Q: What does PBEsol give for La2Sb4Zn (P-4m2)?
A: The enthalpy of formation is -0.8 eV/atom.

Q: What does PET-MAD-S 1.6+D3(BJ) (machine-learned potential) give for C2H6Hg (P21/c) (at 2 GPa)?
A: The cell volume per atom is 9 Å3/atom.

Task: estimate the r2SCAN result for InPt2Y2 (P4/mbm) (+3% biaxial strain in the (001) plane).
Answer: strain energy 19.54 meV atom⁻¹ and average in-plane stress (σxx + σyy)/2 (tensile > 0) 4.696 GPa

Q: What does PET-OMAD-S+D3(BJ) (machine-learned potential) give for AlGa3Se3Te (P3m1)?
A: The cell volume per atom is 24 Å3/atom.

Q: What does TPSS give for S2Se4Ta2W (P3m1)?
A: The N(E) within ~0.2 eV of EF is 0.529 states/eV per atom.

Q: What does HSE06 give for FePS4 (C2/m) (on the lattice of FePSe4)?
A: The net spin moment is 0.2 μ_B/atom.

Task: estimate the rev-vdW-DF2 result for ordered GaSe0.75S0.25 (P63mc) (-1.2% uniaxial strain along [1-100]).
Answer: hole effective mass (harmonic mean over directions) 0.259 m_e, strain energy 1.038 meV atom⁻¹ and uniaxial tensile stress (negative in compression) -1.062 GPa

Q: What does r2SCAN give for hafnium indium carbide MAX phase?
A: The enthalpy of formation is -0.9 eV/atom.

Task: estimate the mBEEF result for AgHf4In3 (I4/mmm) (+1% biaxial strain in the (100) plane).
Answer: N(E) within ~0.2 eV of EF 0.726 states/eV per atom

Task: estimate the HSE06 result for Au2BaP4 (Fddd) (at 4 GPa).
Answer: distance from phosphorus to the furthest atom in its first coordination sphere 2.347 angstrom and volume change -8.637 %

Task: estimate the HSE06 result for Pd7Ge3Si (P-6m2).
Answer: computed Eg 0.0 eV

Q: What does rMS-RPBEl give for CoFe3Ni7Pt (Pmmm)?
A: The net spin moment is 1.3 μ_B/atom.